Simulation summary

compound & symmetry & system & theory & result \\
\hline
ScAl2N3 & P3m1 & +2% biaxial strain in the (0001) plane & revTPSS & average volume per atom 12 Å^3/atom \\
Al3Y2Sc3N8 & No. 8 & (010) in-plane biaxial strain of -2.4%, no out-of-plane cell relaxation & PET-OMat-S+D3(BJ) (machine-learned potential) & strain energy 17.90 meV/atom; average in-plane stress (σxx + σyy)/2 (tensile > 0) -11.62 GPa \\
YVTe4 & P-6m2 & at 1.5 GPa & DFT (PBE) & D(E) averaged from about 0.2 eV below to about 0.2 eV above EF 0.548 states/eV per atom; spin polarization ratio near the Fermi energy 1.05 %; maximum local spin moment 1.087 μ_B \\
Ni2PdPtSi4 & No. 6 & - & DFT (PBEsol) & E_f -0.6 eV atom⁻¹ \\